First-principles data

Q: What does optB86b-vdW give for ordered Na0.5Li1.5Bi (space group P-3m1, trigonal)?
A: The cell volume per atom is 25 Å³ per atom.

Task: estimate the PBEsol+DMFT at 600 K with a fixed double counting, paramagnetic result for LaFe4Al8 (space group P1, triclinic) (double counting: fixed, kelvin: 600).
Answer: instantaneous local moment (DFT+DMFT) 2.45 Bohr magnetons

Q: What does r2SCAN+rVV10 give for HgNbSe3 (space group P1) (remark: the magnetic order is undecided)?
A: The magnetic moment is 0.2 Bohr magnetons per atom.

Q: What does r2SCAN give for Pr2Cd6O8(O2) (space group Cmc21)?
A: The ΔH_f is -1.7 eV/atom.

Task: estimate the r2SCAN+U result for CoF3 (space group C2/c).
Answer: ΔH_f -2.1 eV/atom
Experimentally, CoF3 (R-3c) has a formation enthalpy of -193.8 kcal/mol (298 K).

Q: What does HSE06+D3 give for ruthenium trioxide (space group P21/c, monoclinic)?
A: The magnetic moment is 0.0 Bohr magnetons per atom.

Task: estimate the r2SCAN+DMFT at 600 K, paramagnetic result for CuBe3O4 (space group I-42m) (double counting: following, bands: r2scan, kelvin: 600).
Answer: paramagnetic DFT+DMFT gap 4.1 eV, largest long-time local moment (z component, paramagnetic DMFT) 0.90 Bohr magnetons and largest equal-time local moment along one axis in DMFT 0.96 Bohr magnetons

Q: What does r2SCAN give for barium pernitride (space group C2/c, monoclinic)?
A: The ΔH_f is -0.7 eV/atom.
Experiment gives it a formation enthalpy of -172 kJ/mol.

Task: estimate the r2SCAN+rVV10 result for the PdHg2Sn(101) surface (space group Cmce, orthorhombic).
Answer: work function φ 4.3 eV

Task: estimate the r2SCAN result for SrCrN2 (space group I-42d).
Answer: D_calc 4.87 g cm⁻³, E_coh 4.57 eV/atom and DOS at the Fermi level 0.197 per eV per atom

Q: What does HSE06 give for BaV3NS4 (space group Pmmn, orthorhombic)?
A: The ΔH_f is -1.5 eV/atom.

Task: estimate the r2SCAN+rVV10 result for cobalt diselenide (space group R-3m, rhombohedral).
Answer: D_calc 6.28 g cm⁻³, E_coh 3.73 eV/atom and DOS at the Fermi level 0.508 per eV per atom
In experiments on CoSe2 (trogtalite, Pa-3), the density is 7.162 g/cm³ (298 K, X-ray cell volume).

Task: estimate the r2SCAN+rVV10 result for MgAlSb (space group Cmcm, orthorhombic).
Answer: cell volume per atom 28 Å³ per atom

Task: estimate the r2SCAN result for HfFe2Co2Al8 (space group C2/m, monoclinic).
Answer: D_calc 5.77 g cm⁻³, energy relative to the most stable decomposition products 15 meV/atom, E_coh 4.55 eV/atom and DOS at the Fermi level 0.42 per eV per atom

Q: What does r2SCAN+DMFT at 600 K with a fixed double counting, paramagnetic give for YNiSn3 (space group Pbcm, orthorhombic)?
A: The DMFT spectral gap in the paramagnetic state is 0.0 eV, the DMFT mass enhancement 1/Z is 1.10, the γ per formula unit (DMFT) is 5.3 mJ/(mol K²), the largest equal-time local moment along one axis in DMFT is 0.97 Bohr magnetons and the largest long-time local moment (z component, paramagnetic DMFT) is 0.00 Bohr magnetons.

Task: estimate the AMSET (on r2SCAN's bands) result for Rb4PtC2I2 (space group C2/m, monoclinic) (light: sun, lifetime: 1, gap: HSE06, bands: semilocal).
Answer: μ_n in the cell 9.4 cm2/V·s and μ_h in the photovoltaic cell 6.7 cm2/V·s